Simulation summary

Fe interstitial within a freestanding 2H-MoS$_{2}$ monolayer was studied in HSE (remark: the same atoms are lower as another defect; may be a broken-symmetry spin state; such sites, shapes and spins missed their lab check), where its net spin polarization N_↑ − N_↓ in the 0 charge state equals 0.0 Bohr magnetons.
Within HSE, an O vacancy with added H near the interface of amorphous Al2O3 on amorphous InGaZn4O7 (1.9 Å into the amorphous Al2O3 from interface 1) (remark: one site in one model) is found to have a total spin magnetization in charge state +1 of 0.00 Bohr magnetons, a d(H–Al), shortest bond of the H atom, q = +1 of 1.723 Å and an intrinsic atomic orbital (IAO) partial charge of H in charge state +1 of -0.28 e.
Within HSE, interstitial-type H defect near the boundary of non-crystalline HfO$_{2}$ on non-crystalline Al$_{2}$O$_{3}$ (4.6 Å from interface 2 in a-Al$_{2}$O$_{3}$, bonded to 1 O for q = +1 and to 2 Al for q = -1) (remark: one site in one model) is found to have a total spin magnetization in charge state 0 of 1 Bohr magnetons, an intrinsic atomic orbital (IAO) partial charge of H in charge state 0 of 0.03 e and a maximum on-site spin moment from Hirshfeld partitioning, on H, charge state 0 of 0.37 Bohr magnetons.
Within HSE, the N_S defect in freestanding single-layer 2H-WS$_{2}$ at +2% biaxial strain (remark: such sites, shapes and spins missed their lab check) is found to have a net spin polarization N_↑ − N_↓ in the +1 charge state of 0.0 Bohr magnetons, a nearest-neighbor N–W distance in charge state +1 of 1.99 Å, an atomic charge of N by Bader partitioning, total charge +1 of -1.27 e, a net spin polarization N_↑ − N_↓ in the 0 charge state of 1 Bohr magnetons, a nearest-neighbor N–W distance in charge state 0 of 2.01 Å and an atomic charge of N by Bader partitioning, total charge 0 of -1.26 e.
Within HSE, O-deficient site (V_O) with added N close to the a-Al$_{2}$O$_{3}$/a-InGa$_{3}$Zn$_{2}$O$_{8}$ interface (1.1 Å deep in a-InGa$_{3}$Zn$_{2}$O$_{8}$, measured from interface 1) (remark: one site in one model) is found to have a total spin magnetization in charge state +1 of 0.00 Bohr magnetons, a d(N–O), shortest bond of the N atom, q = +1 of 1.476 Å and an intrinsic atomic orbital (IAO) partial charge of N in charge state +1 of -0.64 e.
Within HSE, an O dangling bond (backed by one Si) near the interface of SiO2 on Si0.75Ge0.25(110) strained to Si (5.8 Å deep in a-SiO$_{2}$, measured from interface 1) (remark: one site in one model) is found to have a total spin magnetization in charge state -1 of 0.00 Bohr magnetons, a d(O–Si), shortest bond of the O atom, q = -1 of 1.585 Å and an intrinsic atomic orbital (IAO) partial charge of O in charge state -1 of -0.94 e.
a V_O defect decorated with H and F in the vicinity of the a-SiO$_{2}$-on-a-InGaZnO$_{4}$ interface (structural model 2) (6.6 Å deep in a-InGaZnO$_{4}$, measured from interface 1) was studied in HSE (remark: one site in one model), where its total spin magnetization in charge state +2 equals 0.00 Bohr magnetons.
Cu interstitial within a freestanding 2H-MoTe$_{2}$ monolayer was studied in HSE (remark: such sites, shapes and spins missed their lab check), where its net spin polarization N_↑ − N_↓ in the +1 charge state equals 0.0 Bohr magnetons, its nearest-neighbor Cu–Mo distance in charge state +1 equals 2.43 Å, its atomic charge of Cu by Bader partitioning, total charge +1 equals -0.20 e, its net spin polarization N_↑ − N_↓ in the 0 charge state equals 1 Bohr magnetons, its nearest-neighbor Cu–Te distance in charge state 0 equals 2.44 Å and its atomic charge of Cu by Bader partitioning, total charge 0 equals -0.14 e.
N vacancy close to the Si(001)/Si$_{4}$O$_{5}$N$_{2}$ interface (2.1 Å from interface 1 in a-Si$_{4}$O$_{5}$N$_{2}$, coordinated by 3 Si) was studied in HSE (remark: one site in one model; the defect moves or rebonds away from this site), where its total spin magnetization in charge state 0 equals 1 Bohr magnetons, its shortest Si···Si separation across the vacancy, charge state 0 equals 3.04 Å and its maximum on-site spin moment from Hirshfeld partitioning, on Si, charge state 0 equals 0.45 Bohr magnetons.
a regular Si-Si bond with added S near the interface of nitrided SiO2 on Si(001) (Si side of interface 1, d = 1.2 Å) was studied in HSE (remark: one site in one model), where its total spin magnetization in charge state 0 equals 0.00 Bohr magnetons, its d(S–Si), shortest bond of the S atom, q = 0 equals 2.12 Å and its intrinsic atomic orbital (IAO) partial charge of S in charge state 0 equals -0.40 e.
C on Si's site near the interface of nitrided SiO2 on 4H-SiC(11-20) (2.3 Å into the 4H-SiC from interface 2, at a site bonded to 3 C + 1 N) was studied in HSE (remark: one site in one model), where its total spin magnetization in charge state -1 equals 1 Bohr magnetons, its d$_{min}$ of the C atom (bond to C, q = -1) equals 1.56 Å, its intrinsic atomic orbital (IAO) partial charge of C in charge state -1 equals 0.01 e and its maximum on-site spin moment from Hirshfeld partitioning, on C, charge state -1 equals 0.47 Bohr magnetons.
Within HSE, near-interfacial V_O in an amorphous Al$_{2}$O$_{3}$/SiO$_{2}$ bilayer, both layers amorphous (5.9 Å from interface 1 in a-SiO$_{2}$, coordinated by 2 Si) (remark: one site in one model) is found to have a total spin magnetization in charge state 0 of 0.00 Bohr magnetons and a shortest Si···Si separation across the vacancy, charge state 0 of 2.81 Å.